Simulation summary

Q: What does r2SCAN give for the (0001) surface of Mn3Sn [P63/mmc] (4.2 Å film) (remark: doubtful: it includes the strain energy of another functional's geometry)?
A: The surface formation energy is 0.8 J/m².

Q: What does PBE+D3(BJ) give for a free-standing 2D crystal of CdGeI6 [P312] (thickness of 3 layers)?
A: The ionisation energy is 6.0 eV.

Task: estimate the PBE+D3(BJ) result for Zn at the Ga position (ZnGa) (site 2 of 4) in Ga4Se3S [P3m1] (doped with 6.25% zinc and biaxially strained by +2% in the (0001) plane).
Answer: unit-cell parameter a 3.812 angstrom, cell length c 15.29 angstrom, ⟨d⟩ from the doped site to its 4 NNs 2.399 angstrom and volumetric strain based on volume per atom -1.647 %

Q: What does RPBE give for the (10-10) surface of α-Ta2C [P-3m1] (13.4 Å film)?
A: The work function Φ is 3.5 eV.